First-principles data

Mn2P (space group P4/nmm) by r²SCAN -> ε_2^inter(3 eV) 13, ε_2^inter(5 eV) 8.2